Calculated properties

crystal, symmetry, functional, result
ordered Cd0.75Zn0.25Se, P-43m, "HSEsol, of the electrons alone, at long wavelengths", linear birefringence 0.000; n 2.505
Cu2SnSe2S, Cmc21, Boltzmann equation in r2SCAN, proportion of the phonon thermal conductivity due to interband tunnelling at 300 K in r2SCAN 2.26 %; average frequency-normalised phonon broadening at 300 K at the r2SCAN level 3.5 %
alpha-SmB3O6, -, HSE06, "κph at 300 K along the most thermally conductive direction, from the BTE at the HSE06 level 7.39 W m⁻¹ K⁻¹"
Fe5Ag4, I4/mmm, r2SCAN+DMFT at 600 K with a fixed double counting, "sensitivity of the electrical resistivity to a factor-of-ten decrease in the assumed scattering rate 3 %; paramagnetic PF (DMFT, 600 K) 0.0 μW/(cm K²); κe(600 K) from paramagnetic DMFT 11.1 W m⁻¹ K⁻¹"
RbSb, P212121, "AMSET without the carriers' screening of phonons (r2SCAN's bands fitted to HSE06's, with spin-orbit coupling)", "fraction of hole scattering due to polar phonons in the pure crystal at 600 K 96 %; p-type power factor anisotropy at 600 K (AMSET, best-axis peak over worst-axis value at the same doping) 16.7; maximum p-type power factor along the best axis at 600 K from AMSET 11.5 μW/(cm K²); σ (p = 10¹⁹ cm⁻³, 600 K, AMSET) 4 S/cm; μp from AMSET at 600 K and 10¹⁹ holes/cm³ 2 cm²/Vs"
Sr2YO3, Immm, r²SCAN, net spin moment 0.00 Bohr magnetons per atom
CrVO4-type VPO4, -, "HSE06, on the structure from r2SCAN+U, of the electrons alone, at long wavelengths", refractive index from the HSE06 hybrid functional 1.861; HSE06-calculated refractive-index anisotropy Δn 0.143
double perovskite Ba2NiMoO6, Fm-3m, "Meep, on r2SCAN+U with the gap of HSE06", WGP extinction ratio at 248 nm 44.6 dB; wire grid polarizer transmission (248 nm) 35 %
Cr4SnSe8, F-43m, r²SCAN, atomic volume 23.4 Å3/atom
LiCdInSe3, Cm, r2SCAN+rVV10, formation energy from the elements -0.92 eV atom⁻¹
Sr3Nd2Sn4, P21/c, r²SCAN, electron-phonon coupling strength calculated with r2SCAN at a hole concentration of 0.05 per atom 0.74; logarithmic average phonon frequency ω_log at 0.05 holes per atom in r2SCAN 6.4 meV; anisotropic Tc at a doping of 0.05 holes per atom (r2SCAN) 3.0 K; superconducting critical temperature Tc at a hole concentration of 0.05 per atom in r2SCAN 2.7 K
RbCu2TaSe4, Ama2, r2SCAN+rVV10, modulus of rigidity (G) 12 GPa; Young's modulus 32 GPa